According to SCAN, ordered Si<sub>0.5</sub>Sn<sub>0.5</sub> (Fm-3m) (remark: doubtful: it includes the strain energy of another functional's geometry) has an energy difference ΔE with respect to the P3m1 phase of 288.1 meV per atom. At the LAK level, wurtzite ZnS (P63mc) (remark: doubtful: it includes the strain energy of another functional's geometry) shows an energy difference ΔE with respect to the P3m1 phase of 2.54 meV per atom.